Computed values

* Rb2U2SnSe6 in C2/m: r²SCAN+rVV10 average atomic basin volume of rubidium from Bader analysis 29.5 Å3, average atomic basin volume of uranium from Bader analysis 21.1 Å3, average atomic basin volume of tin from Bader analysis 24.3 Å3, average atomic basin volume of selenium from Bader analysis 38.0 Å3
* Gd2(CN2)NCl in Cmmm: r²SCAN average atomic basin volume of gadolinium from Bader analysis 16.0 Å3, average atomic basin volume of carbon from Bader analysis 6.2 Å3, average atomic basin volume of nitrogen from Bader analysis 15.5 Å3, average atomic basin volume of chlorine from Bader analysis 28.0 Å3
* Ti3CoC in Cmcm: r²SCAN average atomic basin volume of titanium from Bader analysis 10.5 Å3, average atomic basin volume of cobalt from Bader analysis 20.6 Å3, average atomic basin volume of carbon from Bader analysis 13.3 Å3
* Ba2Pd2Bi in Immm: r²SCAN+rVV10 average atomic basin volume of barium from Bader analysis 26.9 Å3, average atomic basin volume of palladium from Bader analysis 26.0 Å3, average atomic basin volume of bismuth from Bader analysis 35.5 Å3
* Rb2GeAs2 in Ibam: r²SCAN+rVV10 average atomic basin volume of rubidium from Bader analysis 30.9 Å3, average atomic basin volume of germanium from Bader analysis 18.1 Å3, average atomic basin volume of arsenic from Bader analysis 42.2 Å3
* MnRhIr3 in Cm: r²SCAN average atomic basin volume of manganese from Bader analysis 9.6 Å3, average atomic basin volume of rhodium from Bader analysis 13.6 Å3, average atomic basin volume of iridium from Bader analysis 15.5 Å3
* Ba2SiS4 in Pnma: r²SCAN+rVV10 average atomic basin volume of barium from Bader analysis 26.6 Å3, average atomic basin volume of silicon from Bader analysis 5.3 Å3, average atomic basin volume of sulfur from Bader analysis 30.7 Å3
* CaRh2Cu4 in I4/mmm: r²SCAN average atomic basin volume of calcium from Bader analysis 12.2 Å3, average atomic basin volume of rhodium from Bader analysis 17.5 Å3, average atomic basin volume of copper from Bader analysis 13.7 Å3
* Ca4NiPt in C2/c: r²SCAN average atomic basin volume of calcium from Bader analysis 18.0 Å3, average atomic basin volume of nickel from Bader analysis 37.9 Å3, average atomic basin volume of platinum from Bader analysis 52.1 Å3
* CsCaAsS4 in P2_1/m: r²SCAN+rVV10 average atomic basin volume of cesium from Bader analysis 38.0 Å3, average atomic basin volume of calcium from Bader analysis 13.9 Å3, average atomic basin volume of arsenic from Bader analysis 13.6 Å3, average atomic basin volume of sulfur from Bader analysis 32.3 Å3
* Fe14ZnAl in P4/mmm: r²SCAN average atomic basin volume of iron from Bader analysis 12.2 Å3, average atomic basin volume of zinc from Bader analysis 12.1 Å3, average atomic basin volume of aluminum from Bader analysis 7.9 Å3
* Y3Au4Al4 in Immm: r²SCAN average atomic basin volume of yttrium from Bader analysis 15.6 Å3, average atomic basin volume of gold from Bader analysis 33.8 Å3, average atomic basin volume of aluminum from Bader analysis 9.5 Å3